Task: estimate the MS0 result for trigonal TiSi$_{2}$C$_{3}$ [#156].
Answer: formation energy -0.12 eV/atom

Q: What does PET-MAD-S 1.6 (machine-learned potential) give for orthorhombic Al$_{3}$BP$_{4}$ [#38]?
A: The formation energy is -0.47 eV/atom.

Task: estimate the r2SCAN meta-GGA result for orthorhombic Fr$_{4}$BiAsSb$_{4}$ [#42].
Answer: formation energy -0.46 eV/atom

Q: What does PET-MAD-S 1.6 (machine-learned potential) give for cubic Sr$_{2}$Sn [#225]?
A: The formation energy is -0.73 eV/atom.

Task: estimate the RPA@r2SCAN result for tetragonal CdMgS$_{2}$ [#123].
Answer: formation energy -1.28 eV/atom

Q: What does DFT (PBEsol) give for monoclinic YWN$_{3}$ [#11]?
A: The formation energy is -1.11 eV/atom.

Q: What does rVV10 give for monoclinic Ga$_{4}$Te$_{3}$Se [#6]?
A: The formation energy is -0.38 eV/atom.

Q: What does DFT-LDA give for orthorhombic ZrHfTiO [#71] (remark: doubtful: it includes the strain energy of another functional's geometry)?
A: The formation energy is -1.64 eV/atom.

Q: What does vdW-DF2 give for tetragonal Ti$_{2}$Ge [#139]?
A: The formation energy is -0.41 eV/atom.

Q: What does OFR2 give for orthorhombic La$_{2}$PtGa [#38]?
A: The formation energy is -0.89 eV/atom.

Task: estimate the PET-MAD-S 1.6 (machine-learned potential) result for tetragonal CaSnS$_{2}$ [#123].
Answer: formation energy -1.44 eV/atom

Task: estimate the DFT (PBEsol) result for tetragonal Al$_{5}$P$_{4}$As [#119].
Answer: formation energy -0.55 eV/atom

Q: What does DFT (PBEsol) give for GaBNP [Pmc21]?
A: The formation energy is -0.37 eV/atom.

Q: What does DFT-LDA give for cubic Zn$_{4}$SiGeO$_{8}$ [#216] (remark: doubtful: it includes the strain energy of another functional's geometry)?
A: The formation energy is -2.05 eV/atom.

Q: What does MACE-MPA-0 (machine-learned potential) give for monoclinic CaRu$_{2}$S$_{2}$O$_{4}$ [#5] (remark: doubtful: it relaxed to a cell whose proportions differ from the given one's by over 8%)?
A: The formation energy is -1.23 eV/atom.

Task: estimate the BLYP result for PbCd3Se2Te2 [Amm2] (remark: doubtful: it includes the strain energy of another functional's geometry).
Answer: formation energy -0.50 eV/atom